Calculated properties

With PBEsol, we obtain for Be/O co-substituted wurtzite Al0.67Sc0.33N (2.08% of cation sites Be, 2.08% of anion sites O) (cell relaxed to zero stress, single Al31Sc16BeN47O SQS, lowest-energy polarization inversion path found with no imposed uniformity, 48 f.u.) (remark: not checked against measurements) a switching barrier Eb of 59.1 meV per formula unit. With r2SCAN+rVV10//rev-vdW-DF2, we obtain for atomic Cl surface species on the Al-terminated (100) face of RuAl (remark: the same calculation in rev-vdW-DF2 missed its lab check) an adsorption energy E_ads (negative = bound) of -4.20 eV and a ΔE_form (ref. HCl(g) and H2(g)) of -1.93 eV. Calculations on the gas-phase ion-pair formation e⁻ + GaCl3(SMe2) → GaCl2(SMe2)⁺ + Cl⁻ + e⁻ with ωB97M-V//ωB97X-D3(BJ) (remark: not checked against measurements) yield a reaction threshold energy from thermochemistry at 0 K of 7.28 eV. Calculations on 4-layer WS2 with AbA BcB CaC BcB stacking (stacking sequence read from the bottom up, capital letters denote anions) with optB86b-vdW (remark: not checked against measurements) yield a vertical distance between the adjacent surface atomic planes of layers 1 and 2, counted from the bottom of 3.067 Å, a vertical distance between the adjacent surface atomic planes of layers 2 and 3, counted from the bottom of 3.064 Å and a vertical distance between the adjacent surface atomic planes of layers 3 and 4, counted from the bottom of 3.066 Å. With transition-state theory on HSE06-D3(BJ)//r2SCAN+rVV10, we obtain for the reaction O-H* + TiCl4 → O-TiCl3* + HCl (first ligand exchange) on β-Ga2O3(010), hydroxylated, terminal OH 5.8 nm⁻², bridging OH 5.8 nm⁻² (cell cross-section 1.37 nm² parallel to the surface) (remark: r2SCAN+rVV10 missed its lab check on barriers; other bonds change too; the products lie above the transition state) a log10[k(100 °C)/s⁻¹], starting from an intermediate of 5.0, a log10[k(200 °C)/s⁻¹], starting from an intermediate of 6.6, a log10[k(300 °C)/s⁻¹], starting from an intermediate of 7.6 and a log10[k(400 °C)/s⁻¹], starting from an intermediate of 8.4. Calculations on the reaction O-H* + SiMe3(NEt2) → O-SiMe3* + HNEt2 (first ligand exchange) on amorphous SiO2 with 4.1×10¹⁴ OH/cm² (cell cross-section 1.45 nm² parallel to the surface) with r2SCAN+rVV10 (remark: not checked against measurements; one patch of a glass that a learned potential made; the reference surface relaxed to a lower form) yield an adsorption energy before reaction (negative if bound) of -1.04 eV, a reaction energy from separated reactants to separated products of -1.03 eV, an energy of the separated products relative to the separated reactants, at the best site found of -1.09 eV, a reaction energy ΔE, separated reactants → adsorbed products (before desorption) of -1.57 eV and an energy of desorption of the gaseous product of 0.55 eV. With HSE06 on r2SCAN geometries, we obtain for a Ga atom (bonded to 4 O; 3.43 Å from the defect) at an O vacancy (charge +2; the missing O was bonded to 1 In and 2 Ga; nearest metals In at 2.2 Å, Ga at 3.0 Å, Ga at 3.0 Å, Zn at 3.1 Å and Ga at 3.4 Å) in non-crystalline In–Ga–Zn oxide with [In]:[Ga]:[Zn] = 1:1:2 (remark: such values missed their lab check; a learned potential made the glass) a ⁷¹Ga quadrupolar coupling constant C_Q of 22.2 MHz. Calculations on a surface Si atom (bonded to 4 Ni and Si, and to C of the adsorbate; level with the adsorbate-free surface's top heavy atom) beside intact adsorbed acetic acid on clean NiSi(010) surface (indexed in Pnma with b as the shortest axis) (surface concentration Γ = 0.89 nm⁻²) with r2SCAN on r2SCAN+rVV10 geometries (remark: the thin slab distorts; the surface is metastable, as it has a lower form; at best metastable, as a reacted form is lower) yield a Si Bader charge (ground state) of 0.90 e and a net Bader charge of the core-ionized silicon atom, core-hole charge included of -0.01 e. With PBEsol on HSE06 geometries, we obtain for In on Si's site in 4H-SiC (P63mc) (4H polytype, charge 0, spin 1/2, on the hexagonal site of Si, about C1 symmetry, nucleus: C with 3 Si at 1.84 to 1.86 Å and 1 In at 2.13 Å, 3.47 Å from the atom with the most spin) an A_iso(¹³C) of 8.42 MHz, an anisotropic ¹³C HFC A_aniso (A∥ = A_iso + 2A_aniso) of 12.3 MHz and a spin-up minus spin-down electron count in the atom's Voronoi cell of 0.123 electrons. Calculations on an oxygen–zirconium divacancy (V_O–V_Zr) in monoclinic HZO (#7) (polar orthorhombic phase, Hf and Zr in alternate (001) planes, charge -2, on the O site with 2 Zr at 2.04 to 2.16 Å and 1 Hf at 2.13 Å, atom: Hf with 6 O at 2.00 to 2.16 Å, 2.3 Å from the defect) with PBEsol ΔSCF on r2SCAN geometries (remark: such values missed their lab check, which had only other elements; the frozen core may make Hf's shifts 10 to 20% too large) yield a Hf 4f XPS chemical shift relative to the defect-free host of -0.04 eV. Calculations on e⁻ + C2H2 → [CH]⁻ + CH (DEA, gas phase) (parent molecule: acetylene) with CCSD(T)//ωB97X-D3(BJ) (remark: not checked against measurements) yield a reaction threshold energy from thermochemistry at 0 K of 8.58 eV. With r2SCAN, we obtain for Co_Al at the Σ5 (310)[001] STGB of CsCl-type NiAl (1 solute atom per 0.78 nm²) (remark: not checked against measurements; the host has moments that may be an artifact) a ΔW_sep per solute atom (Rice-Wang), as-cleaved solute site, negative for embrittlement of 0.45 eV, a work of separation with solute minus that without, per area (solute not moved to another surface site after cleavage) of 0.09 J/m² and a surface segregation energy from a substitutional site in bulk NiAl, solute left at its as-cleaved site (negative if bound) of 0.10 eV. With LDA, we obtain for monoclinic P21/c Hf0.5Zr0.5O2 co-doped with Y (6.25%) and Ta (6.25%) on the cation sublattice (zero pressure, one Hf14Zr14Y2Ta2O64 SQS) (remark: not checked against measurements) a short lattice constant of the pseudocubic cell of 5.076 Å, an intermediate axis length of the pseudocubic unit cell of 5.169 Å and a maximum pseudocubic lattice parameter of 5.231 Å. With a collision-limit estimate on CCSD(T)//PBE0-D3(BJ), we obtain for the gas-phase reaction Os(CO)3 → Os(CO)2 + CO (remark: not checked against measurements; spin-orbit coupling is treated only roughly; a ground state's spin is unsure) a log10 of the upper-bound first-order rate constant (s⁻¹) in the high-pressure limit at 200 °C of -5.7, a log10 of the upper-bound first-order rate constant (s⁻¹) in the high-pressure limit at 300 °C of -1.8 and a log10 of the upper-bound first-order rate constant (s⁻¹) in the high-pressure limit at 400 °C of 0.9. With scalar-relativistic MP2, we obtain for a two-atom system of uncharged Cu and Ag in free space (lowest-energy state found, with respect to the isolated atoms) (remark: not checked against measurements) an interatomic potential at 0.9 Å of 229.5 eV, an interatomic potential at 1 Å of 145.8 eV, an interatomic potential at 1.1 Å of 93.11 eV, an interatomic potential at 1.2 Å of 58.49 eV, an interatomic potential at 1.3 Å of 36.41 eV and an interatomic potential at 1.4 Å of 22.36 eV. With optB88-vdW//rev-vdW-DF2, we obtain for the decomposition CH3OH* → CH2OH* + H* over Si-terminated PtSi(011), indexed with b < a < c (remark: not checked against measurements) a reaction energy at infinite separation of the adsorbed species of -0.49 eV. With ωB97X-D3(BJ), we obtain for the transition state of the gas-phase silylation Co(tmeda)Cl2 + Si2H6 → Co(tmeda)(SiH3)Cl + SiH3Cl (quartet path; tmeda: tetramethylethylenediamine) a r_Co–Cl (breaking bond) of 2.73 Å, a MBO of the breaking Co–Cl bond of 0.25, a Si···Si distance (breaking bond) of 2.54 Å, a Si-Si Mayer bond order (breaking bond) of 0.58, a distance between the Co and Si atoms of the bond being made of 2.57 Å and a Co–Si Mayer bond order (forming bond) of 0.46. Calculations on an O atom (bonded to 3 In; 2.81 Å from the defect) at an O vacancy holding one H (charge +1; as H on metal; the missing O was bonded to 3 In and 1 Zn; nearest metals Zn at 1.8 Å, In at 2.2 Å, In at 2.3 Å, In at 2.5 Å and In at 3.6 Å) in non-crystalline In–Ga–Zn oxide with [In]:[Ga]:[Zn] = 5:1:3 with r2SCAN (remark: such values missed their lab check; a learned potential made the glass) yield a ¹⁷O quadrupole coupling C_Q (eQV_zz/h) of 4.86 MHz and an EFG asymmetry parameter η of 0.34. With r2SCAN+rVV10, we obtain for W(CO)6 on the bare (001) surface of TiSi2 in the C54 structure (coverage 0.64 × 10¹⁴ cm⁻², molecular state) (remark: not checked against measurements; the thin slab distorts; the surface is metastable, as it has a lower form; at best metastable, as a reacted form is lower in r2SCAN+rVV10) an adsorption energy (negative if bound) of -3.05 eV. With PBEsol, we obtain for TiFe (Pm-3m) (r2SCAN structure) an average carrier speed at the Fermi level of 5.62 ×10⁵ m/s. Calculations on one Ir atom on free-standing monolayer 1T-PtSe2 with two Se vacancies, one in each face and as close as they can be with RPBE on r2SCAN+rVV10 geometries (remark: not checked against measurements; leaving the opening costs more) yield a barrier to cross the sheet from its landing position of 1.05 eV. With r2SCAN+rVV10//rev-vdW-DF2, we obtain for solid iridium 2,4-pentanedionate (Ir(C5H7O2)3) (molecular solid in P21/c, primitive cell of 4 formula units, assumed to pack like the corresponding chromium compound) (remark: the same calculation in rev-vdW-DF2 missed its lab check on differences between like compounds; melting and decomposition are ignored) a log10 VP (Pa, 25 °C) of -7.1, a log10 VP (Pa, 125 °C) of -0.6, a log10 VP (Pa, 175 °C) of 1.6, a log10 VP (Pa, 225 °C) of 3.3 and a T_sub at a vapor pressure of 1 Torr of 463 K. With rev-vdW-DF2, we obtain for a SnS2 bilayer with antiparallel layers shifting laterally from AbC AcB to AbC BaC stacking order (under a normal load of 8 GPa, stacking sequence read from the bottom, uppercase = anion) (remark: the same calculation in r2SCAN+rVV10 missed its lab check; sensitive to the choice of valence shells) a Frenkel–Kontorova width of a shear-type domain wall of 1.57 nm. Calculations on carbon interstitial migration in trigonal Al3Ni2 (#164) (at the top of the highest barrier on the 3D diffusion pathway, 2 Ni and 3 Al neighboring C) with r2SCAN yield a lower C vibrational frequency ħω normal to the jump path in a rigid host lattice of 51 meV and a higher C vibrational frequency ħω normal to the jump path in a rigid host lattice of 96 meV.